PET-OMat-S (machine-learned potential) predicts that CoCu (C2/m) (remark: without LO-TO splitting) has a highest-frequency Γ mode without LO–TO splitting of 276 cm^-1.